First-principles data

Calculations on orthorhombic B$_2$O$_6$S (Ibam) with r2SCAN+rVV10 yield a ρ of 2.92 g/cm³, a formation energy with respect to competing phases of 30 meV per atom and a cohesive energy E$_c$ of 5.61 eV/atom.
Calculations on orthorhombic Ir$_8$TlW (Cmmm) with r2SCAN yield a ρ of 19.67 g/cm³, a formation energy with respect to competing phases of 106 meV per atom, a cohesive energy E$_c$ of 6.75 eV/atom and a density of states at the Fermi level of 0.65 per eV per atom.
Calculations on monoclinic Al$_4$B$_4$MgO$_{16}$Zn$_3$ (Pm) with r2SCAN yield a ρ of 4.26 g/cm³, a formation energy with respect to competing phases of 34 meV per atom and a cohesive energy E$_c$ of 5.91 eV/atom.
With r2SCAN, we obtain for tetragonal HfIr$_4$Sc$_2$Ti (I4/mmm) a ρ of 13.73 g/cm³, a formation energy with respect to competing phases of 71 meV per atom, a cohesive energy E$_c$ of 6.95 eV/atom and a density of states at the Fermi level of 0.67 per eV per atom.
Calculations on monoclinic Ca$_2$GeS$_2$Se$_2$Sr (Cm) with r2SCAN+rVV10 yield a ρ of 3.75 g/cm³ and a cohesive energy E$_c$ of 4.58 eV/atom.
Calculations on Nb2AuC (P63/mmc) with r2SCAN yield a ρ of 10.94 g/cm³, a formation energy with respect to competing phases of -2 meV per atom, a cohesive energy E$_c$ of 6.45 eV/atom and a density of states at the Fermi level of 0.51 per eV per atom.
With r2SCAN+rVV10, we obtain for tetragonal Hg$_4$InRb$_8$Sn$_2$Te$_{16}$V (P$\bar{4}$2m) a ρ of 5.76 g/cm³, a formation energy with respect to competing phases of 37 meV per atom and a cohesive energy E$_c$ of 2.71 eV/atom.
Calculations on tetragonal Ni$_7$Si$_3$Sr (P4/nmm) with r2SCAN yield a ρ of 6.38 g/cm³, a cohesive energy E$_c$ of 4.81 eV/atom and a density of states at the Fermi level of 0.562 per eV per atom.
Calculations on triclinic Cu$_3$Nb$_2$O$_8$ (P$\bar{1}$) with r2SCAN yield a ρ of 5.59 g/cm³, a formation energy with respect to competing phases of 28 meV per atom and a cohesive energy E$_c$ of 5.52 eV/atom.
With r2SCAN+rVV10, we obtain for rhombohedral In$_2$S$_2$Se (R3m) a ρ of 4.93 g/cm³, a formation energy with respect to competing phases of 20 meV per atom and a cohesive energy E$_c$ of 3.55 eV/atom.
Calculations on rhombohedral SbScSe$_4$Tl$_2$ (R$\bar{3}$m) with r2SCAN+rVV10 yield a ρ of 6.83 g/cm³, a formation energy with respect to competing phases of 15 meV per atom and a cohesive energy E$_c$ of 3.71 eV/atom.
With r2SCAN+U, we obtain for orthorhombic OV (Pmmn) a ρ of 5.55 g/cm³ and a formation energy with respect to competing phases of -13 meV per atom. When OV (Fm-3m) is measured, the density is 5.758 g/cm³.